Simulation summary

Compound  Symmetry  Case  Functional  Remark  Mean electron effective mass [m_e]  experiment
pyrite-type platinum pernitride  -  +1.5% uniaxial strain along [001], other dimensions held  LAK  doubtful  0.57  -
CdZn3Se3Te  Ima2  -  PBEsol  -  0.07  -
ordered Cd0.5Hg0.25Zn0.25S  Pm  -1.5% biaxial strain in the (001) plane  r²SCAN  -  0.14  -
CaBiPO6  P312  -  PBEsol  -  0.45  -
InGa3Al3As7  R3m  -  r²SCAN  -  0.08  -
K3SbO4  Imm2  -  PBEsol  -  0.50  -
β-beryllium nitride  -  +3% biaxial strain in the (0001) plane, other dimensions held  PBEsol  -  0.35  -
Pb2ZnSn3S6  C2/m  on the lattice of Pb2CdSn3S6  r²SCAN  -  0.20  -
Mg2CuInSe4  I-4  at 6 GPa  GLLB-SC  -  0.19  -
Ba2LaTaO6  P21/c  +6.75% shear strain between [001] and [010]  r²SCAN  doubtful  0.82  -
Cs6OSe2  P-3m1  -  r²SCAN  -  0.38  -
tetragonal zinc orthotitanate  -  +1.5% biaxial strain in the (001) plane, other dimensions held  PBEsol  -  1.43  -
C2H6Hg2O6S2  C2/c  at 6 GPa  rVV10  -  0.69  -
Na5CuO2Te  P4/mmm  +2.4% shear strain between [100] and [001]  r²SCAN  doubtful: the cell may not be fully relaxed  0.62  -
C6H6N2O2S  P-1  -  r2SCAN+rVV10  -  2.37  -
K2NaFeBr6  Fm-3m  -  HSE06  not the ground state; doubtful: the result may have an error that comes from the set-up or the analysis  0.79  -
LuSc3C3  Cc  -  r2SCAN+SOC  -  0.21  -
Na4BaAs2  R-3m  +2% biaxial strain in the (10-10) plane  PBEsol  -  0.07  -
C28H26Si2  P-1  -  PBEsol+D3(BJ)  -  4.20  -
GaSc3N4  Imm2  -  GAM  -  0.31  -
ordered MoTe1.25S0.75  Cm  -  optB88-vdW  -  0.68  -
C4H6N2S2Sn  Pmmn  at 1 GPa  rVV10  -  0.71  -
krypton (Kr)  P6_3/mmc  at 4 GPa  rev-vdW-DF2  -  0.36  Kr (solid, Fm-3m) at ambient pressure: electron mass 0.5 m_e (from Wannier series of methyl iodide impurity, impurity absorption spectra)
ordered Mg0.8Zn0.2S  R3m  -  PBEsol  -  0.23  -